Computed values

Compound & Space group & Theory & Bulk modulus [GPa] \\
\hline
Au$_2$InSnSb$_2$ (gold indium tin antimonide) & R3m, rhombohedral & PET-OMat-S (machine-learned potential) & 64 \\
C1 Si1 Ta2 & Pmc2$_1$, orthorhombic & PET-MAD-S 1.6 (machine-learned potential) & 182 \\
Ca2N2H & C2/c & hybrid DFT (HSE06) & 54 \\
NaCaCdAs & F-43m & DFT-PBEsol & 38 \\
As4O7 & P-1 & hybrid DFT (HSE06) & 24 \\
Mg2Sc3Ag & P4/mmm & PET-OMat-S (machine-learned potential) & 54 \\
Ag2 As1 P1 Sr2 & P-6m2, hexagonal & DFT-PBEsol & 60 \\
As1 Cd1 Ga1 Se1 & R3m, rhombohedral & PET-OMat-S+D3(BJ) (machine-learned potential) & 56 \\
Cd1 Hg4 Se2 Te3 & Imm2, orthorhombic & PET-OMat-S (machine-learned potential) & 36 \\
Sc-Mn-Co-Sn compound Sc$_2$MnCo$_2$Sn & P-3m1, trigonal & DFT-PBEsol & 108 \\
Al1 Ge1 O8 Sc3 & Cm, monoclinic & MACE-MPA-0+D3(BJ) (machine-learned potential) & 130 \\
Ba2CaSb2 & P-3m1 & DFT-PBEsol & 29 \\